DFT results

Cl-terminated α-cristobalite SiO2(101) (4.9 Cl/nm²), Mo(CO)6 adsorbed, 1.63 nm² cell by r²SCAN+rVV10 -> change in the cell's dipole moment on adsorption (positive if its positive end points outward) -0.02 e Å, zero-point correction to the adsorption energy 0.02 eV, harmonic entropy of adsorption (250 °C, 1 bar) -170 J/(mol K)
wurtzite-structure ZnO with 33.3% of its cation sites occupied by Mg, (0001) film at -2% biaxial strain, one quasi-random Zn32Mg16O48 cell, single domain by r²SCAN+rVV10 (remark: this method missed its lab check) -> piezoelectric constant d33,f of a clamped film (along its normal) 4.74 pm/V
monoclinic HfO2 [P21/c], Br on O's site, on the O site with 3 Hf neighbours at a mean 2.08 Å, net spin 0 μB at charge +1 and 1 μB at charge 0 by DFT-HSE06 -> transition level above valence band (+1/0) 5.24 eV, transition level below conduction band (+1/0) 0.48 eV
clean (10-10) facet of GaN, etch step *Ga + *NH2 + HF(g) → *Ga-F + NH3(g) (HF turning NH2 into NH3; once the site has reacted with 2 HF), 0.99 nm² cell by HSE06-D3(BJ)//r²SCAN+rVV10 (remark: not checked against measurements) -> adsorption energy before reaction (negative if bound) -0.87 eV, reaction energy (from the separated reactants to the separated products) 1.97 eV, reaction energy (from the separated reactants to the separated products, at the best site found) 0.15 eV, reaction energy (from the separated reactants to the adsorbed products, before desorption) 0.04 eV
amorphous InGaZnO4 with a low mass density of 5.53 g cm⁻³, O atom (neighbours Ga at 1.86 Å (which has 4 O), In at 2.10 Å (5 O), In at 2.10 Å (4 O); 2.46 Å from the defect) at interstitial H (charge 0; as H on metal; nearest metals Zn at 1.8 Å, In at 2.2 Å, In at 3.0 Å, Zn at 3.1 Å and Zn at 3.3 Å) by DFT-r2SCAN (remark: a learned potential made the glass; the structure isn't a minimum in HSE06; this form is never the stable one in HSE06) -> net s spin on the atom (in its PAW sphere) 0.003 electrons, net p spin on the atom (in its PAW sphere) 0.044 electrons
the gas-phase ion-pair formation e⁻ + IrMe → Ir⁻ + CH3⁺ + e⁻ by B2GP-PLYP-D3(BJ)//ωB97X-D3(BJ) (remark: not checked against measurements) -> thermochemical threshold energy at 0 K 11.13 eV
Si2Cl6 adsorbed on Si-terminated TaSi2(10-12) by optB88-vdW//rev-vdW-DF2 (remark: the same calculation in rev-vdW-DF2 missed its lab check on binding energies) -> harmonic free energy of adsorption at 10 Pa (200 °C) 0.64 eV, harmonic free energy of adsorption at 10 Pa (300 °C) 0.90 eV, harmonic free energy of adsorption at 10 Pa (400 °C) 1.16 eV
As substituting for one Ni atom at a depth of 4.0 Å in Ni/Si-terminated NiSi(111), axes b < a < c by rev-vdW-DF2 (remark: metastable, as a structure with a displaced host atom lies over 1 eV lower) -> height of As above the clean surface's top atoms -3.94 Å, displacement of As from the lattice site 0.22 Å, distance from As to the nearest Si 2.41 Å, distance from As to the nearest Ni 2.58 Å, Bader charge of As -0.58 e, largest displacement of a host atom 0.36 Å
gaseous N,N'-di-tert-butylacetamidine (HtBu-amd), C atom (bonded to 2 N and C), isolated molecule by r²SCAN+rVV10 -> shortest bond length C-N 1.28 Å, longest bond length C-N 1.37 Å, bond length C-C 1.52 Å
Si2H6(ads) → SiH3SiH2(ads) + H(ads) on acetylacetonate-covered Rh(111) (1.9 ligands/nm²), 1.57 nm² cell, acac: acetylacetonate by harmonic transition-state theory on optB88-vdW//rev-vdW-DF2 (remark: the same calculation in rev-vdW-DF2 missed its lab check on clean surfaces' barriers; a bond is so stretched that an adsorbate may be little more than its pieces; an adsorbed state may be short-lived; the saddle is mainly another motion than the bond's breaking) -> log10 of the backward rate constant in s⁻¹ (300 °C, per site at unit coverages) -23.6
LaH(OH)⁺ formation from gas-phase LaH2(OH) (e⁻ + LaH2(OH) → LaH(OH)⁺ + H + 2e⁻) by B2GP-PLYP-D3(BJ)//ωB97X-D3(BJ) (remark: not checked against measurements) -> thermochemical threshold energy at 0 K 8.02 eV
V_O with added F near the a-Al2O3/a-In3GaZn2O8 interface, 1.3 Å into the amorphous Al2O3 from interface 1 by DFT-r2SCAN (remark: one site in one model; a nearby site is lower; a lower state of another sort isn't counted; a lower structure may be missing; not checked against measurements) -> binding energy (positive if bound) relative to a free F atom (Fermi level at the VBM of amorphous In3GaZn2O8) 4.62 eV, binding energy (positive if bound) relative to a free F atom (Fermi level at mid-gap of amorphous In3GaZn2O8) 5.21 eV, binding energy (positive if bound) relative to a free F atom (Fermi level at the CBM of amorphous In3GaZn2O8) 5.80 eV
polar orthorhombic (Pca21) Hf0.5Zr0.5O2 with S on 6.25% of the anion sites, stress-free, one quasi-random Hf16Zr16O60S4 cell by DFT-PBEsol -> mean static permittivity (at fixed strain) 26.6, static permittivity along the long axis a (at fixed strain) 23.2, static permittivity along b (at fixed strain) 26.8, static permittivity along the polar axis c (at fixed strain) 29.6
gaseous GeH(PH3), name: hydrido(phosphine)germanium by ωB97M-V//ωB97X-D3(BJ) (remark: not checked against measurements; a ground state's spin is unsure) -> adiabatic electron affinity 0.53 eV
gaseous MoCp(OH)2, name: (cyclopentadienyl)dihydroxomolybdenum by ωB97M-V without VV10//ωB97X-D3(BJ) (remark: not checked against measurements; a ground state's spin is unsure) -> mean static electronic polarizability 14.8 Å³
bare RuAl(110), surface Al atom (bonded to 6 Ru and 4 Al, and to Cl of the adsorbate; level with the adsorbate-free surface's top heavy atom) beside reacted SiH2Cl2 (split into ClSi (on Ru), 2 × H (on Ru) and Cl (on Al and Ru)), coverage 1.00 per nm² by RPBE ΔSCF on r²SCAN+rVV10 geometries (remark: its lab check passed, but had no case like this; its calibration, in a metal, may not carry over; other products may be lower) -> core-level Al 2p3/2 binding energy (from the Fermi level, calibrated to one measured line) 72.68 eV